Nb7Sn [Fmmm]
functional: r²SCAN
enthalpy of formation: 0.1 eV per atom

Ac4Pt3Te [P6_3/mmc]
functional: r2SCAN+rVV10
enthalpy of formation: -1.4 eV per atom

BiIn2Pr [P4/mmm]
functional: r²SCAN
enthalpy of formation: -0.6 eV per atom

Ta2SiC [P63/mmc]
functional: r²SCAN
enthalpy of formation: -0.6 eV per atom

Bi4ThY3 [Cmmm]
functional: r2SCAN+rVV10
enthalpy of formation: -1.1 eV per atom

SnSr2 [Pnma]
functional: r2SCAN+rVV10
enthalpy of formation: -0.8 eV per atom

BiSbTe3 [R3m]
functional: optB86b-vdW
enthalpy of formation: -0.2 eV per atom

Ag32NbY31 [Im-3m], non-spin-polarized
functional: r²SCAN
enthalpy of formation: -0.3 eV per atom